First-principles data

Rh2Si (space group Pnma, no. 62) (isostructural with Co2Si, axes chosen so that b < a < c, pulled parallel to [010], only the axial stress nonzero) was studied in r2SCAN (remark: past the first instability in r2SCAN), where its bond length d of the most stretched Rh–Rh pair at a tensile strain of 20% equals 3.493 angstrom.